A Zn atom (bonded to 4 O; 3.82 Å from the defect) at an O vacancy holding two H (charge +2; as one H on metal and a hydroxyl; the missing O was bonded to 4 Zn; nearest metals Zn at 1.9 Å, Zn at 2.0 Å, Zn at 2.2 Å, Zn at 2.4 Å and Zn at 2.7 Å) in amorphous ternary oxide containing indium and zinc in a mole ratio of 1 to 5 was studied in DFT-r2SCAN (remark: such values missed their lab check; a learned potential made the glass), where its electric quadrupole interaction constant C_Q(⁶⁷Zn) equals 37.3 MHz and its η_Q equals 0.28.
Within HSE06 on r²SCAN geometries, a Zn atom (bonded to 4 O; 3.63 Å from the defect) at an O vacancy (charge +2; the missing O was bonded to 2 In and 1 Zn; nearest metals In at 2.3 Å, In at 2.5 Å, Zn at 2.8 Å, Ga at 2.9 Å and Ga at 3.0 Å) in In-Ga-Zn oxide (amorphous, 2:1:3 metal atomic ratio) (remark: such values missed their lab check; a learned potential made the glass) is found to have an electric quadrupole interaction constant C_Q(⁶⁷Zn) of 18.8 MHz.
Within HSE06 on r²SCAN geometries, a Zn atom (bonded to 3 O and 1 H; to 4 O without the defect; 1.74 Å from the defect) at an O vacancy holding two H (charge 0; as two H on metals; the missing O was bonded to 1 Ga and 3 Zn; nearest metals Ga at 1.6 Å, Zn at 2.1 Å, Zn at 2.2 Å, Zn at 3.0 Å and Zn at 3.5 Å) in amorphous Ga-Zn oxide (Ga:Zn = 1:5) (remark: such values missed their lab check; a learned potential made the glass; includes a lasting rearrangement of the glass) is found to have an electric quadrupole interaction constant C_Q(⁶⁷Zn) of -18.0 MHz.
A Zn atom (bonded to 4 O; 3.71 Å from the defect) at an O vacancy holding one H (charge +1; as H on metal; the missing O was bonded to 1 In and 3 Zn; nearest metals Zn at 1.8 Å, In at 2.1 Å, Zn at 2.5 Å, Zn at 2.6 Å and Zn at 2.9 Å) in amorphous ternary oxide containing indium and zinc in a mole ratio of 1 to 3 was studied in DFT-r2SCAN (remark: such values missed their lab check; a learned potential made the glass), where its electric quadrupole interaction constant C_Q(⁶⁷Zn) equals 17.5 MHz and its η_Q equals 0.78.
A Zn atom (bonded to 4 O at 1.92 to 2.16 Å) in amorphous InGaZnO4 (cooled at 3 K/ps) (defect-free, quenched sample 6) was studied in r²SCAN with semicore states (remark: such values missed their lab check; a learned potential made the glass), where its electric quadrupole interaction constant C_Q(⁶⁷Zn) equals -28.1 MHz.
Within HSE06 on r²SCAN geometries, a Zn atom (bonded to 4 O; 3.42 Å from the defect) (the higher in coupling of 2 such) at an O vacancy holding one H (charge -1; as H on metal; the missing O was bonded to 4 Zn; nearest metals Zn at 1.8 Å, Zn at 1.8 Å, Zn at 2.0 Å, Zn at 2.1 Å and Zn at 2.9 Å) in amorphous ternary oxide containing indium and zinc in a mole ratio of 1 to 2 (remark: such values missed their lab check; a learned potential made the glass; it may ionize in a larger cell; metals trap two of the electrons, and in HSE06 such forms are almost never as stable as charge +1) is found to have an electric quadrupole interaction constant C_Q(⁶⁷Zn) of 19.2 MHz.
A Zn atom (bonded to 4 O; 3.70 Å from the defect) at an O vacancy (charge 0; the missing O was bonded to 2 In and 2 Zn; nearest metals Zn at 1.7 Å, In at 1.8 Å, In at 2.1 Å, Zn at 2.3 Å and Zn at 3.0 Å) in amorphous ternary oxide containing indium and zinc in a mole ratio of 1 to 1 was studied in DFT-r2SCAN (remark: such values missed their lab check; a learned potential made the glass), where its electric quadrupole interaction constant C_Q(⁶⁷Zn) equals 23.5 MHz and its η_Q equals 0.53.
A Zn atom (bonded to 4 O; 2.88 Å from the defect) at interstitial H (charge +1; as a hydroxyl; nearest metals Zn at 2.5 Å, In at 2.6 Å, In at 2.7 Å, Zn at 2.9 Å and In at 3.1 Å) in amorphous In-Ga-Zn oxide (In:Ga:Zn = 2:1:2) was studied in HSE06 on r²SCAN geometries (remark: such values missed their lab check; a learned potential made the glass; the sign means little, as η is near 1), where its electric quadrupole interaction constant C_Q(⁶⁷Zn) equals 15.4 MHz.
A Zn atom (neighbours O at 1.92, 1.96 and 2.05 Å; H at 1.83 Å; nearest metal Ga at 2.61 Å; 1.83 Å from the defect) at an O vacancy holding one H (charge -1; as H on metal; the missing O was bonded to 1 In, 1 Ga and 2 Zn; nearest metals Zn at 1.9 Å, Zn at 2.0 Å, Ga at 2.2 Å, In at 2.2 Å and Ga at 3.4 Å) in In-Ga-Zn oxide (amorphous, 1:4:1 metal atomic ratio) was studied in HSE06 on r²SCAN geometries (remark: such values missed their lab check; a learned potential made the glass; metals trap two of the electrons, and in HSE06 such forms are almost never as stable as charge +1; includes a lasting rearrangement of the glass), where its electric quadrupole interaction constant C_Q(⁶⁷Zn) equals -14.4 MHz and its η_Q equals 0.82.
Within HSE06 on r²SCAN geometries, a Zn atom (bonded to 4 O; 3.55 Å from the defect) at an O vacancy with one H 4.3 Å away (charge -1; as H on metal; the missing O was bonded to 2 In and 2 Zn; the metals nearest to the vacant site are In at 1.7 Å, Zn at 1.9 Å, Zn at 2.0 Å, Zn at 2.6 Å and Zn at 3.3 Å) in In-Ga-Zn oxide (amorphous, 1:1:2 metal atomic ratio) (remark: such values missed their lab check; a learned potential made the glass; it may ionize in a larger cell; metals trap two of the electrons, and in HSE06 such forms are almost never as stable as charge +1; includes a lasting rearrangement of the glass) is found to have an electric quadrupole interaction constant C_Q(⁶⁷Zn) of 12.8 MHz.
A Zn atom (bonded to 4 O; 3.07 Å from the defect) at interstitial H (charge -1; as H on metal; nearest metals Ga at 1.6 Å, Zn at 2.0 Å, Ga at 3.1 Å, Zn at 3.1 Å and Zn at 3.2 Å) in amorphous ternary oxide containing gallium and zinc in a mole ratio of 5 to 1 was studied in HSE06 on r²SCAN geometries (remark: such values missed their lab check; a learned potential made the glass; usually not the lowest form at this charge; includes a lasting rearrangement of the glass), where its electric quadrupole interaction constant C_Q(⁶⁷Zn) equals 24.5 MHz.
A Zn atom (bonded to 4 O; 3.16 Å from the defect) at interstitial H (charge +1; as a hydroxyl; nearest metals Ga at 2.3 Å, Zn at 2.4 Å, Zn at 2.5 Å, Zn at 2.7 Å and Ga at 2.9 Å) in In-Ga-Zn oxide (amorphous, 1:3:2 metal atomic ratio) was studied in DFT-r2SCAN (remark: such values missed their lab check; a learned potential made the glass; includes a lasting rearrangement of the glass), where its electric quadrupole interaction constant C_Q(⁶⁷Zn) equals 26.6 MHz and its η_Q equals 0.56.